DFT results

DFT (PBEsol) predicts that the Co1 Fe1 Pt1 (100) surface [Imm2] (6.6 Å slab) has a mean NN distance of 2.450 Å, a slab thickness between the outermost nuclei of 5.172 Å and a minimum interatomic distance of 2.383 Å.
DFT (PBE) gives the ordered PbS₀.₅Se₀.₅ (11-20) surface [R-3m] (4.3 Å slab) a mean NN distance of 2.760 Å, a slab thickness between the outermost nuclei of 1.974 Å and a minimum interatomic distance of 2.727 Å.
DFT (PBEsol) predicts that the ordered Sc₀.₅Al₀.₅N (11-20) surface [R-3m] (4.5 Å slab) has a mean NN distance of 2.055 Å, a slab thickness between the outermost nuclei of 3.089 Å and a minimum interatomic distance of 1.963 Å.
DFT (PBEsol) gives the Cl6 Cs2 Ir1 (111) surface [Fm-3m] (17.5 Å slab) a mean NN distance of 2.598 Å, a slab thickness between the outermost nuclei of 14.44 Å and a minimum interatomic distance of 2.320 Å.